Computed values

When SnSeTe (space group P63mc) is calculated with r2SCAN+rVV10, the lowest zone-center optical phonon frequency (negative if imaginary) is 19.49 cm⁻¹.
When NaYBi2O6 (space group R3, rhombohedral) is calculated with PBEsol, the Debye characteristic temperature from elastic data is 337.8 K.